intermetallic CuIn2 (No. 129)
functional: r2SCAN meta-GGA
direction-averaged Drude plasma frequency: 8.168 eV
unscreened plasma energy in the basal plane: 8.489 eV
free-carrier plasma energy in the c direction: 7.485 eV
(ρλ)_avg over directions: 9.834 10⁻¹⁶ Ω m²
in-plane ρ_0 × λ (⊥ c): 9.130 10⁻¹⁶ Ω m²
ρ_0λ along c: 11.63 10⁻¹⁶ Ω m²

strontium lanthanum silver antimonide (SrLaAg2Sb2) (No. 164)
functional: revTPSS
electronic DOS in a window of about ±0.2 eV centered on the Fermi energy: 0.385 states/eV per atom